rhombohedral MnLi$_3$H$_6$ (space group R$\bar{3}$) was studied in r2SCAN meta-GGA, where its V/N equals 8.2 Å³ per atom.

Within DFT (PBE), Ga$_{2}$Zr$_{5}$N$_{3}$ (space group R-3m) is found to have a V/N of 15.4 Å³ per atom.

Within r2SCAN meta-GGA, EuMg$_{2}$F$_{6}$ (space group Fm-3m) is found to have a V/N of 13.2 Å³ per atom.

SrB2C2 (space group I4/mcm) was studied in r2SCAN meta-GGA, where its V/N equals 11.9 Å³ per atom.